r2SCAN-L gives Pb substituting for In in PtIn2 [Fm-3m] (1 in 16) a density of states within about 0.4 eV of the Fermi energy of 0.425 states/eV per atom.

r²SCAN predicts that the (10-11) surface of NbLa6O12 [R-3, #148] (13.2 Å thick) has a work function of 5.41 eV.

vdW-DF-C09 predicts that Ga4NP2As [P3m1, #156] has a density of states within about 0.4 eV of the Fermi energy of 0.061 states/eV per atom.

HSE06 gives N replacing C (NC) in SrCF [C2/m, #12] (site fraction 1/8) a theoretical widest band gap in the vicinity of the Fermi level of 4.236 eV and a theoretical gap between the highest occupied and lowest unoccupied levels of 0.000 eV.